DFT results

Task: estimate the r2SCAN+rVV10 result for EtSH adsorbed on Si(111), with one OH on each top Si atom (coverage 0.87 per nm², intact) (remark: an idealized termination).
Answer: shortest hydrogen bond (S-H···O, from the adsorbate's H to the acceptor) 2.06 Å